Computed values

AlMe3 adsorbed on hydroxylated MgO(111), with 13.1 bridging OH per nm² (coverage 1.09 per nm², intact) was studied in r2SCAN+rVV10 (remark: not checked against measurements), where its adsorption energy with respect to half a free trimethylaluminium dimer equals -1.13 eV.

one CO molecule on free-standing monolayer h-BN with a triangular nine-atom hole (six B and three N) whose 9 rim atoms each carry one H was studied in RPBE-D3(0) on r2SCAN+rVV10 geometries (remark: r2SCAN+rVV10 missed its lab check on the few such cases measured), where its adsorption energy (in its physisorption well on the way in, negative if bound) equals -0.202 eV, its energy of the local minimum inside the opening referenced to the gas-phase species equals -0.204 eV and its adsorption energy (in its physisorption well on the way out, negative if bound) equals -0.119 eV.

Within RPBE on rescaled rev-vdW-DF2 geometries, the F adatom on the Si-terminated TaSi₂(10-12) surface (1.0 × 10¹⁴ F atoms/cm², lowest-energy position) (remark: the same calculation in rev-vdW-DF2 missed its lab check on pure metals) is found to have an adsorption energy (F taken from gaseous HF minus ½ H2, negative if exothermic) of -1.02 eV.

Within ωB97M-V//r2SCAN+rVV10, the reaction As2(g) → As2* (adsorption of a growth species) on InP(110) clean surface (1.47 nm² supercell) (remark: not checked against measurements) is found to have an adsorption energy E(surface + adsorbate) − E(surface) − E(free adsorbate) of -1.03 eV.

Within HSE06-D3//r2SCAN+rVV10, AlMe3 adsorbed on amorphous SiO2 with 2.1 OSiMe3 and 2.1 OH per nm² (not dissociated, surface concentration 0.69E14 cm-2) (remark: not checked against measurements; distant slab atoms move, so it may depend on the cell's size; one small patch, and a learned potential made the glass; the surface is metastable, as it has a lower form) is found to have an adsorption energy with respect to half a free trimethylaluminium dimer of -0.60 eV.

Within rev-vdW-DF2//r2SCAN+rVV10, the reaction GaCH3(g) → GaCH3* (adsorption of a growth species) on clean AlN(0001)-2×2 with Al adatoms (1.00 nm² cell) (remark: not checked against measurements; includes a rearrangement of the surface) is found to have an adsorption energy E(surface + adsorbate) − E(surface) − E(free adsorbate) of -2.54 eV.

Within r2SCAN+rVV10, HF/porous graphene (one molecule, free-standing sheet, fused two-ring C10 unit removed, 8 rim atoms with one H each) (remark: r2SCAN+rVV10 missed its lab check on the few such cases measured) is found to have a physisorption binding energy Eb (negative for a bound state) of -0.274 eV and a permeation barrier from the physisorbed state of 0.247 eV.

atomic O on the Pt(111) surface (2.1 O atoms/nm², most stable site) was studied in rev-vdW-DF2 (remark: this method missed its lab check on pure metals), where its adsorption energy Ead of oxygen with μ_O = E(H₂O) − E(H₂) (gas-phase molecules, Ead < 0 exothermic) equals 1.07 eV.

Within RPBE on rescaled rev-vdW-DF2 geometries, Cl_ad on the (0001) face of Ru (1.7 × 10¹⁴ Cl atoms/cm², lowest-energy position) (remark: the same calculation in rev-vdW-DF2 missed its lab check on pure metals) is found to have an adsorption energy (Cl taken from gaseous HCl minus ½ H2, negative if exothermic) of -1.15 eV.

AlMe2Cl adsorbed on 4H-SiC(0001), with one H on each top Si atom (not dissociated, surface concentration 1.02E14 cm-2) was studied in rev-vdW-DF2//r2SCAN+rVV10 (remark: not checked against measurements), where its adsorption energy relative to half a free dimethylaluminium chloride molecule, [AlMe2Cl]2 equals 0.28 eV.

Within r2SCAN+rVV10, AlMe3 adsorbed on amorphous Si3N4 with 4.3 F and 4.3 NH per nm² (not dissociated, surface concentration 0.86E14 cm-2) (remark: not checked against measurements; one small patch, and a learned potential made the glass; the surface is metastable, as it has a lower form) is found to have an adsorption energy with respect to half a free trimethylaluminium dimer of -0.51 eV.

AlMe2Cl adsorbed on Si(100)-(2×1), with one NH2 and one H on each dimer, and every NH2 on the same side of the row (coverage 0.85 per nm², intact) was studied in r2SCAN+rVV10 (remark: not checked against measurements), where its adsorption energy relative to half a free dimethylaluminium chloride molecule, [AlMe2Cl]2 equals -0.91 eV.

Within r2SCAN+rVV10 on rescaled rev-vdW-DF2 geometries, H adsorbed on Ni/Si-terminated NiSi(010) (axes b < a < c, 1.7 H atoms/nm², most stable site) (remark: the same calculation in rev-vdW-DF2 missed its lab check on pure metals) is found to have a hydrogen adsorption energy E_ads referenced to gas-phase 1/2 H₂ (negative values are exothermic) of -0.52 eV.

Within HSE06-D3//r2SCAN+rVV10, AlMe2Cl adsorbed on bare Ge(111), with adatoms and rest atoms (2×2) (not dissociated, surface concentration 0.60E14 cm-2) (remark: the same calculation in r2SCAN+rVV10 missed its lab check) is found to have an adsorption energy relative to half a free dimethylaluminium chloride molecule, [AlMe2Cl]2 of -0.59 eV.

Within RPBE on rescaled rev-vdW-DF2 geometries, S_ad on the (100) face of Ir (1.7 × 10¹⁴ S atoms/cm², lowest-energy position) (remark: the same calculation in rev-vdW-DF2 missed its lab check on pure metals; the real surface reconstructs, unlike this one) is found to have an adsorption energy Ead of sulfur with μ_S = E(H₂S) − E(H₂) (gas-phase molecules, Ead < 0 exothermic) of -2.29 eV.

Within r2SCAN+rVV10, AlCl₃ adsorbed on a clean amorphous HfO₂ surface (not dissociated, surface concentration 0.84E14 cm-2) (remark: not checked against measurements; one small patch, and a learned potential made the glass) is found to have an E_ads (vs. ½ Al₂Cl₆) of -2.99 eV.